Compound	Case	Method	Remark	Oxygen-17 quadrupolar coupling C_Q [MHz]
InGaZnO₄ quenched into the amorphous state at 270 K ps⁻¹	O atom (bonded to 1 In and 2 Ga; 3.01 Å from the defect) at an O vacancy holding one H (charge +1; as H on metal; the missing O was bonded to 2 In and 2 Zn; nearest metals Zn at 1.7 Å, Zn at 2.0 Å, In at 2.1 Å, In at 3.0 Å and In at 3.5 Å)	LAK on r2SCAN geometries	such values missed their lab check; a learned potential made the glass	4.15